Calculated properties

Calculations on YPt2Sn (space group P63/mmc) with DFT-PBEsol yield a net spin moment of 0.00 μ_B/atom.
With DFT-PBEsol, we obtain for ThScSn (space group I4/mmm) a net spin moment of 0.00 μ_B/atom.
With r²SCAN+rVV10, we obtain for PrRhIn4 (space group Pmma) (remark: 4f moments left out) a net spin moment of 0.00 μ_B/atom.
Calculations on In2Ga3 (space group R-3m) with DFT (r2SCAN) yield a net spin moment of 0.00 μ_B/atom.
Calculations on PrAg2Si2 (space group I4/mmm) with DFT (r2SCAN) (remark: 4f moments left out) yield a net spin moment of 0.00 μ_B/atom.
With DFT (r2SCAN), we obtain for Cs3Mo2N5 (space group I4_1) a net spin moment of 0.00 μ_B/atom.
Calculations on CaSc4Au5 (space group P4/mmm) with DFT (r2SCAN) yield a net spin moment of 0.00 μ_B/atom.
Calculations on Mn2Al (space group I4/mmm) with DFT (r2SCAN) yield a net spin moment of 0.00 μ_B/atom.